formula, symmetry, case, experiment, method, remark, result
ordered Hf0.75Ti0.25O2, #121, "neutral Hf-site vacancy (8-fold site), vs. pure elements, 24 atoms/cell", -, SevenNet-0 (machine-learned potential), -, energy of formation 16.0 eV
silica, #5, "neutral Si-site vacancy (site 1 of 3), 24 atoms/cell", -, WC, -, total magnetization of the cell 2 Bohr magnetons; maximum site-projected spin moment 0.445 Bohr magnetons
ZrAsBr, #156, -, -, GGA-PBEsol, doubtful: it includes the strain energy of another functional's geometry, formation energy from the elements -1.0 eV/atom
Ta3VO10, Pm, "Cl substituting for O (site 3 of 10), 5% Cl", -, HSE, doubtful, calculated width of the largest electronic gap close to EF 2.302 eV
B1 lithium chloride, -, "(1 1 0)-oriented surface, t_film = 14.3 Å", "bulk LiCl (NaCl structure, Fm-3m): band gap 9.5 eV (approximate value)", GGA-PBEsol, -, calculated band-gap energy 5.2 eV
LaAgO2, #194, "(11-20)-oriented surface, t_film = 3.8 Å", -, GGA-PBE, -, E_vac − E_CBM 2.0 eV
Cu2ZnSnS4, I-42m, "neutral S interstitial, 32-atom cell, from the pure elements", -, GGA-PBEsol, -, energy of formation 2.0 eV
Cs2IBr, I4/mmm, "Te substituting for Br, under -0.8% of biaxial strain in the (001) plane, 1 in 8", -, GGA-PBEsol, -, a 6.165 Å; length of lattice vector c 8.920 Å; mean dopant-site bond length (CN = 8) 3.866 Å; volumetric strain based on volume per atom 1.023 %
CoNiFe14N4, #139, -, -, GGA-PBE, -, crystallographic density Dx 7.367 g cm⁻³; average nearest-neighbor distance 2.042 Å; a 5.336 Å; length of lattice vector c 15.13 Å; average distance between Co and its 12 nearest neighbours 2.654 Å; average distance between Ni and its 12 nearest neighbours 2.655 Å
Li3N-type sodium nitride, -, "(11-20)-oriented surface, t_film = 4.4 Å", -, GGA-PBEsol, -, average nearest-neighbor distance 2.364 Å; slab thickness between the outermost nuclei 2.787 Å; separation of the closest pair of atoms 2.359 Å
antimony selenide, #62, -, "formation enthalpy -30.5 kcal/mol (298 K, high-temperature calorimetry)", PBE+D3(BJ), -, formation energy from the elements -0.3 eV/atom
Hf2V2CN3, C2/m, "(010) surface, 4.6 Å film", -, r²SCAN, -, electron work function 3.6 eV
rutile (titanium dioxide), -, "(1 1 0)-oriented surface, t_film = 6.5 Å", "TiO2 (rutile, P42/mnm): electron affinity 4 eV (single crystal, vacuum-reduced n-type, derived using Au work function 4.9 eV, Au Schottky barrier height)", GGA-PBEsol, -, E_vac − E_CBM 5.2 eV
Ti2Ag, #139, "(0 0 1)-oriented surface, t_film = 6.0 Å", -, GGA-PBE, -, surface formation energy 2.7 J/m2
Sb2STe2, #12, -, -, r2SCAN+D3(BJ), "doubtful: the average over energy may be far from the value at the Fermi level itself, and can even change the other way", average DOS within approximately ±0.4 eV of the Fermi level 0.031 states/eV per atom
r-BN, R3m, "sheet, 2 layers", -, GGA-PBE, doubtful, valence band maximum below the vacuum level 5.7 eV